DFT results

| formula | space group | theory | calculated VBM–CBM gap [eV] |
|---|---|---|---|
| CaO2 | Pa-3 | DFT-HSE06 | 5.73 |
| MoRe2B | Cmcm | DFT-r2SCAN | 0.00 |
| Cs₂RbAlBr₆ | Fm3̄m, No. 225 | DFT-HSE06 | 4.67 |
| NaLuTe₂ | I4₁/amd, No. 141 | DFT-HSE06 | 1.79 |